First-principles data

* Ba₄SrFeOs₂O₁₂ (P4), element: Sr: HSE06, harmonic HSE06-calculated single-axis √⟨u²⟩ of Sr at T = 298 K 0.071 angstrom
* SrCd₃O₄ (R3̄m): harmonic phonons in HSE06 (as a correction to r2SCAN's) HSE06-calculated single-axis √⟨u²⟩ of Sr at T = 298 K 0.076 angstrom, centroid of the Sr partial vibrational density of states (VDOS) in HSE06 159 cm⁻¹
* SrGd2O4 (Pnma): harmonic phonons in HSE06 (as a correction to r2SCAN's, with PBEsol's Born charges) HSE06-calculated single-axis √⟨u²⟩ of Sr at T = 298 K 0.089 angstrom, centroid of the Sr partial vibrational density of states (VDOS) in HSE06 130 cm⁻¹